formula & space group & theory & remark & mean electron effective mass [m_e] \\
\hline
orthorhombic Bi$_2$S$_2$Se & Pnnm & mBEEF & doubtful & 0.18 \\
orthorhombic YSc$_4$GaN$_6$ & Pmmm & r²SCAN & doubtful & 0.31 \\
rhombohedral MgHg$_2$ZnSe$_4$ & R3m & r2SCAN+D3(BJ)-ATM & - & 0.06 \\
MgCd4SeTe4 & R3m & r²SCAN & - & 0.13 \\
tetragonal Al$_5$AsSb$_4$ & I-4m2 & GGA-PBEsol & - & 0.16 \\
triclinic RuSn$_4$P$_4$ & P1 & r²SCAN & - & 0.25 \\
rhombohedral ScInAl$_2$N$_4$ & R-3m & GGA-PBEsol & - & 0.47 \\
tetragonal MgCdZn$_2$O$_4$ & I-42m & GGA-PBEsol & - & 0.17 \\